Simulation summary

Cr4SiSe8 in F-43m; DFT-r2SCAN; net spin moment: 0.00 μ_B/atom
YNi5Ga7 in Imm2, (101) facet, spin-unpolarized; DFT-r2SCAN; surface formation energy: 1.39 J/m²
CaAuBi in P63mc; DFT-r2SCAN; mass density: 9.43 g/cm^3; energy relative to competing phases: 48 meV atom⁻¹; cohesive energy per atom: 3.35 eV per atom; DOS at the Fermi level: 0.05 per eV per atom
Ca2H3Br in P-3m1; DFT-HSE06; calculated direct gap E_g^dir: 2.84 eV